Computed values

triclinic Mg4ZrSnSi2N8 (P1)
functional: PET-OMat-S (machine-learned potential)
lowest optical phonon at the zone centre (negative if imaginary): 131.9 cm⁻¹

orthorhombic ordered Ge0.375Si0.625 (Pmm2), +1% biaxial strain in the (001) plane
functional: GFN1-xTB (tight binding)
lowest optical phonon at the zone centre (negative if imaginary): 71.45 cm⁻¹

ScAlO3 (R3c)
functional: rigid-ion Morse (force field)
lowest optical phonon at the zone centre (negative if imaginary): 215.9 cm⁻¹

rocksalt barium selenide, +2.4% biaxial strain in the (001) plane
functional: PBE
lowest optical phonon at the zone centre (negative if imaginary): 80.39 cm⁻¹

orthorhombic ordered Sn0.25Si0.75C (Amm2), +0.8% uniaxial strain along [100]
functional: PBEsol
lowest optical phonon at the zone centre (negative if imaginary): 153.1 cm⁻¹

1T-tin diselenide (P-3m1), +3% uniaxial strain along [1-100]
functional: PBE+D3
lowest optical phonon at the zone centre (negative if imaginary): 117.4 cm⁻¹

Cs2Zn3N2Se (P6/mmm)
functional: SevenNet-l3i5 (machine-learned potential)
lowest optical phonon at the zone centre (negative if imaginary): -152.2 cm⁻¹

B2 IrAl, -1% uniaxial strain along [111]
functional: MACE-MPA-0 (machine-learned potential)
lowest optical phonon at the zone centre (negative if imaginary): 253.4 cm⁻¹

rhombohedral LiCa3MgB3N6 (R-3m), +3.6% biaxial strain in the (0001) plane, other dimensions held
functional: PBEsol
lowest optical phonon at the zone centre (negative if imaginary): 80.92 cm⁻¹
mean electronic relative permittivity: 4.504
long-wavelength refractive index (mean over directions): 2.122
birefringence (extraordinary less ordinary index): -0.034

orthorhombic TiSiO4 (titanium orthosilicate) (Cmmm)
functional: rigid-ion Morse (force field)
lowest optical phonon at the zone centre (negative if imaginary): 38.80 cm⁻¹

GeSe, sheet
functional: PW91
lowest optical phonon at the zone centre (negative if imaginary): 74.16 cm⁻¹

rock-salt PbSe (Fm-3m), -1% biaxial strain in the (001) plane
functional: PBE+rVV10L
lowest optical phonon at the zone centre (negative if imaginary): 43.94 cm⁻¹

PtNiAl3 (P3m1)
functional: PBE
lowest optical phonon at the zone centre (negative if imaginary): 142.0 cm⁻¹

t-hafnia, +1% biaxial strain in the (001) plane
functional: PET-OMat-S (machine-learned potential)
lowest optical phonon at the zone centre (negative if imaginary): 21.07 cm⁻¹

tetragonal Pb2SbI (P4/mmm)
functional: PBE
lowest optical phonon at the zone centre (negative if imaginary): -49.81 cm⁻¹

tetragonal Ti-W-Ru-Al compound TiWRuAl2 (I4mm)
functional: PBEsol
lowest optical phonon at the zone centre (negative if imaginary): 138.7 cm⁻¹